Computed values

Crystal	Symmetry	Case	Functional	Remark	Highest-frequency Γ mode without LO–TO splitting [cm^-1]
SnGe₂O₆	C222	-	SevenNet-0 (machine-learned potential)	without LO-TO splitting	964
TiTaRu2	Fm-3m	-	PET-MAD-S 1.6 (machine-learned potential)	without LO-TO splitting	242
ordered ZnSe₀.₅Te₀.₅	P3m1	uniaxially strained by +2% along [0001]	PBE	without LO-TO splitting	190
MoPtSi	F4̄3m	-	r2SCAN	without LO-TO splitting	253
anti-K2NiF4-type Sr₄P₂O	-	-	SevenNet-l3i5 (machine-learned potential)	without LO-TO splitting	355
NaScZr₂O₆	Amm2	-	MACE-MPA-0 (machine-learned potential)	without LO-TO splitting	796
ordered NiZnSb₀.₅As₀.₅	P4mm	uniaxially strained by -1% along [001]	PET-OMat-S (machine-learned potential)	without LO-TO splitting	226
Lu₂ScAlO₆	P4/mmm	-	MACE-MPA-0 (machine-learned potential)	without LO-TO splitting	856
Sr₃ZrSn₂O₉	P3̄m1	-	SevenNet-0 (machine-learned potential)	without LO-TO splitting	793
PtGeNi₂Si₄	P2/m	-	SevenNet-l3i5 (machine-learned potential)	without LO-TO splitting	386
delta-tungsten mononitride	-	uniaxially strained by -0.8% along [11̄00]	PBE	without LO-TO splitting	459
WO3	Pm-3m	+3% uniaxial strain along [111]	PBE	without LO-TO splitting	579
B2 MgAg	Pm-3m	+1.5% biaxial strain in the (111) plane	vdW-DF-C09	without LO-TO splitting	230
HfTiO4	P-4m2	-	CHGNet 0.3.0 (machine-learned potential)	without LO-TO splitting	635
ZrVSi₂	Pmc2₁	-	PET-OMAD-S (machine-learned potential)	without LO-TO splitting	465
LiPtIn₂	Fm3̄m	-	PET-MAD-S 1.6 (machine-learned potential)	without LO-TO splitting	302
AlRh2	I4/mmm	-	PBEsol	without LO-TO splitting	346
LiBrF	I4/mmm	-	PBEsol	without LO-TO splitting	470
SrAlGe	P6̄m2	in the unit cell of BaAlGe	r2SCAN	without LO-TO splitting	340
ordered Zr₀.₅Ti₀.₅SSe	P3m1	-3% (0001) biaxial strain	PBE+D3(BJ)	without LO-TO splitting	366
ScVSi₂S₂	P4mm	-	SevenNet-l3i5 (machine-learned potential)	without LO-TO splitting	331
ordered LaScSn₀.₅Si₀.₅	I4mm	-	PET-OMAD-S (machine-learned potential)	without LO-TO splitting	247
ordered Sn₀.₃Ge₀.₁Si₀.₆	R3m	-	GFN1-xTB (tight binding)	without LO-TO splitting	451
Rb2PtCl6	Fm-3m	on the lattice of K2PtCl6	PBEsol	without LO-TO splitting	344